r2SCAN predicts that C$_6$Ti$_5$Zr [No. 12] has an incompressibility of 254 GPa.

r2SCAN gives Pb2Pa2O7 [Cmmm] an incompressibility of 127 GPa.